{"formula": "Cs2HBO2", "sg": "Cmc21", "xc": "r2SCAN", "electron effective mass along [010] [m_0]": 1.1, "electron effective mass along c [m_0]": 1.6, "electron mass parallel to the a-axis [m_0]": 2.3}
{"formula": "Tl2AgBrCl2", "sg": "Cmcm", "xc": "r2SCAN+rVV10", "thallium 6s occupation number per atom": 1.9, "barycentre of the filled part of the Tl 6s band referenced to the valence band edge E_v [eV]": -4.06, "thallium 6p occupation number per atom": 0.8, "silver 4d occupation number per atom": 9.9, "barycentre of the filled part of the Ag 4d band referenced to the valence band edge E_v [eV]": -2.17, "bromine 4p occupation number per atom": 5.5}